formula & case & theory & remark & calculated mean energy of the second-lowest majority-spin In p level in the gap (above the valence band edge) [eV] & calculated bottom of the second-lowest majority-spin In p level in the gap (above the valence band edge) [eV] & calculated top of the second-lowest majority-spin In p level in the gap (above the valence band edge) [eV] & filling of the second-lowest majority-spin In p level in the gap [%] & share on In of the second-lowest majority-spin In p level in the gap [%] \\
\hline
3C-SiC (F-43m) with In on 3.12% of the C sites (1.5×10²¹ cm⁻³) & periodic array of neutral dopants, at the undoped r2SCAN lattice, no spin-orbit coupling & HSE06 on r²SCAN geometries & not checked against measurements & 1.78 & 1.78 & 1.78 & 100 & 30 \\